First-principles data

When NaLaTe2 (P-3m1, No. 164) is calculated with PET-OMat-S (machine-learned potential), the B0 is 25 GPa.
When CoFePt2 (I-4m2, No. 119) is calculated with PET-OMat-S (machine-learned potential) (remark: not the ground state), the B0 is 132 GPa.
When CaZnGa4O8 (F-43m, No. 216) is calculated with GGA-PBEsol, the B0 is 168 GPa.
We ran GGA-PBEsol on Zr2O (P-3m1, No. 164) and found that its B0 is 174 GPa.
We ran GGA-PBEsol on Co2TiSi2 (I4/mmm, No. 139) and found that its B0 is 196 GPa.
When Ta2W5 (R-3m, No. 166) is calculated with PET-OMAD-S (machine-learned potential), the B0 is 260 GPa.
We ran MACE-MPA-0 (machine-learned potential) on RuRhGaGe (F-43m, No. 216) and found that its B0 is 215 GPa.
We ran PET-OMat-S (machine-learned potential) on TaNbNi2 (P4/mmm, No. 123) and found that its B0 is 182 GPa.
We ran GGA-PBEsol on Sc4GaN5 (I4/m, No. 87) and found that its B0 is 212 GPa.
We ran PET-OMat-S (machine-learned potential) on CaPdP (P63/mmc) and found that its B0 is 77 GPa.
When Al2Co (P4/mmm, No. 123) is calculated with PET-OMat-S (machine-learned potential), the B0 is 120 GPa.
We ran LDA on MgLaCuP2 (P3m1) and found that its B0 is 88 GPa.
We ran SevenNet-0 (machine-learned potential) on In4AsBi3 (P-43m, No. 215) and found that its B0 is 33 GPa.
We ran PET-MAD-S 1.6 (machine-learned potential) on Sr2PbS3 (P-3m1, No. 164) and found that its B0 is 53 GPa.
We ran GGA-PBEsol on Y2VAsO8 (I-4m2) and found that its B0 is 137 GPa.
When Ga4AlP4As (Imm2) is calculated with GGA-PBEsol, the B0 is 82 GPa.